Computed values

orthorhombic Sc₅Rh₂Au [Fmmm] by DFT-r2SCAN => lattice constant a 10.02 Å, lattice constant b 10.02 Å, lattice constant c 12.62 Å
Co2Pd3Ni [P1] by DFT-PBEsol => lattice constant a 2.648 Å, lattice constant b 4.566 Å, lattice constant c 6.837 Å, density 10.77 g/cm³, mean distance to the nearest neighbour 2.500 Å, mean distance from Pd to its 12 nearest neighbours 2.646 Å